Calculated properties

At the r2SCAN level, the 11 O atoms (those within 4 Å of the defect) at an O vacancy (charge +2; the missing O was bonded to 2 In and 2 Zn; nearest metals Zn at 2.0 Å, Zn at 2.4 Å, In at 2.4 Å, In at 2.7 Å and Zn at 3.0 Å) in amorphous phase of In-Ga-Zn-O with 5:1:6 cation stoichiometry (remark: not checked against measurements; a learned potential made the glass; without the cell's charged background, about 0.2 eV higher per unit of positive charge) shows an average defect-induced change in the initial-state O 1s binding energy of the same atoms of 0.27 eV.

At the PBE0-D3(BJ)/SMD//B3LYP-D4 with no outer waters level, the aqueous conversion of [Ge(HO2)2(OH)4]²⁻ (octahedral, singlet, ligand bound by 2 O, protonated at O ×2) to [GeO(HO2)2(OH)2]²⁻ (trigonal bipyramidal, singlet, ligand bound by 2 O, protonated at O ×2) (balanced by liquid water; ligand, in any protonation state: peroxide) (remark: not checked against measurements) shows a standard-state Gibbs free energy change (25 °C) of 15.7 kJ/mol.

At the HSE06 ΔSCF on r2SCAN+rVV10 geometries level, the bare, unpassivated (101) surface of the anatase polymorph of TiO$_{2}$ (remark: its calibration, in a metal, may not carry over) shows a titanium 2p3/2 ionisation energy (interior line, approx. 6 Å below the surface, relative to vacuum, calibrated against a single measured line) of 463.70 eV.

According to ωB97M-V//ωB97X-D3(BJ), the gas-phase dissociative electron attachment e⁻ + ZnMePh → ZnPh⁻ + CH3 (remark: not checked against measurements) has an E$_{th}$ (thermochemical, 0 K) of 2.00 eV.